Computed values

Task: estimate the DFT (r2SCAN) result for interstitial H next to interstitial H in beta-Si3N4 (P63/m) (in its lowest form at each charge) (remark: not checked against measurements).
Answer: relaxation volume ΔV_rel of the 0 charge state 1.2 Å³, slope of the defect formation energy versus biaxial strain in the (001) plane (tensile positive) for charge state 0 -63 meV/% and dE_f/dε (uniaxial stress ∥ [100], tensile ε > 0, q = 0) -18 meV/%

Q: What does DFT (r2SCAN) give for a titanium interstitial defect in wurtzite AlN (remark: the spin is unsure; a lower state may be missing)?
A: The Ti local moment for q = +2 (PAW sphere) is 1.46 μ_B, the Ti local moment for q = +1 (PAW sphere) is 1.95 μ_B and the Ti local moment for q = 0 (PAW sphere) is 1.54 μ_B.

Q: What does PBEsol on r2SCAN geometries give for amorphous InGaZnO₄ with one added Cu atom (charge state +2, averaged over cells) (remark: not checked against measurements; a learned potential made the glass; a saddle is unconfirmed)?
A: The migration barrier over 10 Å from the lowest-energy site is 1.98 eV.

Q: What does r2SCAN+rVV10//rev-vdW-DF2 give for Al(CH₃)F on the γ-TiAl(110) surface terminated by Al (remark: the same calculation in rev-vdW-DF2 missed its lab check; the slab's lower magnetic state isn't used)?
A: The E_f (vs. Al(s), CH₄(g), HF(g), H₂(g)) is -2.19 eV.

Q: What does DFT (r2SCAN) give for an In atom (bonded to 6 O; 3.98 Å from the defect) at an O vacancy (charge +2; the missing O was bonded to 1 Ga and 2 Zn; nearest metals Zn at 1.9 Å, Zn at 2.0 Å, Ga at 2.2 Å, Zn at 3.3 Å and Ga at 3.5 Å) in amorphous InGaZnO4 of low density (5.24 g/cm³) (remark: such values missed their lab check, which had only other elements; a learned potential made the glass)?
A: The ¹¹⁵In C_Q is 194 MHz and the electric-field-gradient (EFG) asymmetry η is 0.58.

Q: What does one-shot HSE06 on r2SCAN+rVV10 orbitals and geometries give for a free-standing rock-salt (Fm-3m) MgO(110) slab with 10 cation layers (cell: 2×2, cell area: 50 Å², H₂O uptake: 1 per face per cell) (remark: not checked against measurements; sensitive to the arrangement of H)?
A: The ionization potential change ΔI compared with the bare slab (bulk valence band top to vacuum level, both faces averaged) is 0.02 eV.

Q: What does transition-state theory on r2SCAN+rVV10 give for the reaction O-H* + AlMe2(OiPr) → O-AlMe2* + iPrOH (AlMe2(OiPr) = isopropoxodimethylaluminium) at a full inhibitor layer of (dimethylamino)trimethylsilane (bound by SiMe3(NMe2) + H* → SiC3H9* + C2H7N; 2.7 per nm²), less one molecule per cell, on amorphous Al2O3 with 7.2 OH per nm² (1.11 nm² cell, gas at 10 Pa) (remark: not checked against measurements; one patch of a glass that a learned potential made; the slab has a lower form; with estimated vibrations)?
A: The −kB d ln k_des/d(1/T) of the gaseous product at 250 °C is 0.66 eV, the log10 of the pre-exponential factor for product desorption in s⁻¹ at 250 °C is 18.1, the base-10 logarithm of the product desorption rate constant in s⁻¹ at 250 °C is 11.7 and the log10 of the reaction probability at 250 °C is 0.0.

Q: What does RPBE-D3//r2SCAN+rVV10 give for N₂ adsorbate on a bare β-Ga₂O₃(010) slab (associative (non-dissociative) adsorption at 0.73 nm⁻²) (remark: the surface is metastable, as it has a lower form)?
A: The binding energy to the surface (negative if bound) is -0.21 eV.

Task: estimate the DFT (PBEsol) result for rutile TiO2 with 1 Gd for Ti and 1 F for O in 8 formula units (lowest arrangement found, stress-free, space group P1, the ideal rutile cell's axes a ≤ b) (remark: the same calculation in r2SCAN+rVV10 missed its lab check; the cell is polar, so this may be a frozen ferroelectric's response; undoped rutile TiO2 comes out much too soft).
Answer: frequency of the soft mode polarized along a 208 cm^-1, frequency of the b-polarised soft phonon 208 cm^-1, soft-mode frequency along the c axis 113 cm^-1, Δε_soft/ε_ion along a 0.24, b-axis soft-mode contribution normalized to the b-axis ionic dielectric constant 0.31 and ratio of the soft-mode dielectric strength to the ionic permittivity along c 0.13

Task: estimate the DFT (PBEsol) result for the band of the umbrella of CH3 bonded to N (mixed with the antisymmetric deformation of CH3 bonded to N; 4 modes per cell) at the reacting site before the step O-H* + O-Hf(NEtMe)3* → (O)2Hf(NEtMe)2* + HNEtMe (earlier: Hf(NEtMe)4 binds at O-H and loses NEtMe as HNEtMe) on amorphous SiO₂ slab bearing 4.1 OH per square nanometer of surface (computational cell 1.5 nm² in area) (remark: not checked against measurements; one small patch, and a learned potential made the glass; rough, from few k-points).
Answer: sum of the two in-plane components of the infrared intensity per cell 14 km/mol

Q: What does r2SCAN+rVV10//rev-vdW-DF2 give for single-atom F adsorbate on the Si termination of tetragonal MoSi₂(112) (remark: the same calculation in rev-vdW-DF2 missed its lab check)?
A: The ΔE_ads (negative for stable adsorption) is -5.55 eV and the reaction energy of formation from gaseous HF and gaseous H₂ is -1.88 eV.

Q: What does RPBE//r2SCAN+rVV10 give for the etch step Cl2(g) → 2 Cl (each on 3 W) (Cl2 breaking its Cl-Cl bond) on clean (110) surface of tungsten (periodic surface cell, 1.13 nm² in area) (remark: not checked against measurements)?
A: The E(product) − E(separated reactants) is -4.69 eV.

Q: What does rev-vdW-DF2 give for a bilayer of MoSSe (S-Mo-Se from the bottom) on WSe2 sliding from AbA BcB to AbA CaC stacking (bottom-up stacking notation, uppercase anions, strained into a commensurate 1×1 cell) (remark: not checked against measurements; sensitive to the choice of valence shells)?
A: The interlayer binding energy (in AbA BcB stacking) is 23.23 meV/Å², the sliding barrier (out of AbA BcB stacking) is 22.06 meV per unit cell, the sliding barrier per area (out of AbA BcB stacking) is 2.393 meV/Å², the interlayer slip barrier from AbA CaC stacking is 13.17 meV per unit cell and the peak interlayer shear stress (out of AbA BcB stacking) is 607 MPa.

Task: estimate the ωB97X-D3(BJ) result for gaseous ZnEt(OMe)⁺ (doublet, cation of: ethyl(methoxo)zinc).
Answer: Hirshfeld charge of the zinc atom 0.67 e, Hirshfeld charge on the ethyl group 0.00 e, total Hirshfeld charge of the OCH₃ ligand 0.34 e, Hirshfeld spin population ρ_spin(Zn) 0.03, Hirshfeld spin density on the ethyl group -0.01 and Hirshfeld spin pop. on OMe 0.98

Q: What does r2SCAN+rVV10 give for the reaction SiH2Cl* → SiHCl* + H* (decomposition of an adsorbed fragment; the group's H moves to a surface Ge atom that is three or more bonds from its site, and its Si atom bonds to a surface Ge atom that is three or more bonds from its site) at the two atoms of one dimer (Ge-SiH2Cl and Ge-Cl) on otherwise adsorbate-free Si(001)-(2×1) capped by one monolayer of Ge (slab model with a 2.36 nm² lateral cell) (remark: this method missed its lab check on barriers; a lower path may exist; a state with two lone dangling bonds may have a lower, spin-polarized form)?
A: The barrier height is 2.26 eV.

Q: What does PBEsol on HSE06 geometries give for a zinc–vacancy defect pair (Zn_Si–V_Si) in c-Si (charge -2, spin 1, about C3v symmetry, nucleus: Si with 4 Si at 2.35 to 2.37 Å, 2.37 Å from the atom with the most spin, mean of 6 alike)?
A: The net spin within the atom's Voronoi cell is 0.039 electrons.

Task: estimate the DFT (r2SCAN) result for O at an interstitial position in the asymmetric Σ33 interface between (-2 -13 5)- and (-3 -3 2)-faced bcc Mo grains, 33.6° misorientation (site 2 of 90, sorted from most to least stable with an ML potential, 0.72 solute atoms nm⁻²).
Answer: minimum O-Mo distance 2.05 angstrom, Bader charge of the O solute -1.25 e and Voronoi atomic volume at the oxygen solute 11.5 Å³

Q: What does DFT (r2SCAN) give for F trapped at a vacancy of Ir in IrAl (Pm-3m) (remark: not checked against measurements; the real crystal is probably full of vacancies, unlike this ideal one)?
A: The log₁₀(N_vac/N_host) for a trapped F fraction of 0.5 at T = 100 °C is -48.1, the log₁₀(N_vac/N_host) for a trapped F fraction of 0.5 at T = 400 °C is -27.2 and the log₁₀(N_vac/N_host) for a trapped F fraction of 0.5 at T = 800 °C is -17.4.

Q: What does DFT (PBEsol) give for hexagonal BaAu₂ (P6/mmm, #191) (r2SCAN-optimized geometry)?
A: The mean Fermi velocity vF is 8.32 ×10⁵ m/s.

Q: What does r2SCAN + transition-state theory with a kT/h prefactor give for a regular Si-O bond near the interface of nitrided SiO2 on 4H-SiC(11-20) (0.7 Å into the amorphous SiO2 from interface 1, total charge 0, reaction: Si-O + HF → Si-F + H-O) (remark: one path at one site in one model; an end point may not be fully relaxed; not checked against measurements)?
A: The log10(kf/s⁻¹) with zero-point energy correction at 125 °C is -0.3 and the log10(kf/s⁻¹) with zero-point energy correction at 400 °C is 5.3.

Task: estimate the harmonic transition-state theory on optB88-vdW//rev-vdW-DF2 result for the dissociation of adsorbed SiHN(CH₃)₂ into adsorbed SiN(CH₃)₂ and H on Si/Ti-terminated C54 TiSi₂(131) (a < b < c setting) (remark: the same calculation in rev-vdW-DF2 missed its lab check on barriers).
Answer: decadic logarithm of the forward rate coefficient in s⁻¹ at 200 °C 9.4, decadic logarithm of the forward rate coefficient in s⁻¹ at 300 °C 10.2, decadic logarithm of the forward rate coefficient in s⁻¹ at 400 °C 10.7 and lg(k_rev/s⁻¹) at 300 °C, site-normalised, unit coverages 9.4

Q: What does r2SCAN + T-matrix and Boltzmann transport give for a substitutional ruthenium impurity in diamond (C) (1 × 10²⁰ neutral defects per cubic centimeter) (remark: this method missed its lab check)?
A: The mean rate of pure mass-difference scattering of phonons by defects at 4 THz is 3.8 ns⁻¹, the mean rate of pure mass-difference scattering of phonons by defects at 6 THz is 50 ns⁻¹, the mean rate of pure mass-difference scattering of phonons by defects at 8 THz is 750 ns⁻¹, the mean rate of pure mass-difference scattering of phonons by defects at 12 THz is 130 ns⁻¹, the mean rate of pure mass-difference scattering of phonons by defects at 16 THz is 63 ns⁻¹ and the mean rate of pure mass-difference scattering of phonons by defects at 24 THz is 76 ns⁻¹.

Task: estimate the r2SCAN ΔSCF result for an O atom (bonded to 2 Al at 1.83 to 1.91 Å and 1 Y at 2.26 Å; bonded to the added Y; 4.2 Å into the amorphous Al2O3 from the electrode's outer plane) at Y on Al's site (3.6 Å into the amorphous Al2O3 from the electrode's outer plane) in a stack of TiN(001)/a-Al₂O₃/TiN(001) stack with 5.2 extra O atoms per nm² (remark: atoms' shifts narrowly missed their lab check; one small model of the interface; the stack has a lower, rebuilt form; includes a wider rearrangement of the stack; atoms move off their sites; the shift's zero is unsure by a few tenths of an eV).
Answer: ΔBE(O 1s) vs. the defect-free a-Al₂O₃ average at 3–5.5 Å from the metal -0.80 eV

Task: estimate the harmonic transition-state theory on r2SCAN+rVV10//rev-vdW-DF2 result for Cl abstraction from SiClOCH(CH₂N(CH₃)₂)(CH₃)* by the Si-terminated NiSi₂(111) surface to give SiOCH(CH₂N(CH₃)₂)(CH₃)* and Cl* (remark: the same calculation in rev-vdW-DF2 missed its lab check on barriers).
Answer: decadic logarithm of the forward rate coefficient in s⁻¹ at 200 °C 9.2, decadic logarithm of the forward rate coefficient in s⁻¹ at 300 °C 9.9, decadic logarithm of the forward rate coefficient in s⁻¹ at 400 °C 10.4 and lg(k_rev/s⁻¹) at 300 °C, site-normalised, unit coverages 8.0